1. PdPt₂Bi₂ [R-3m]: MS1 volume 20.9 Å³ per atom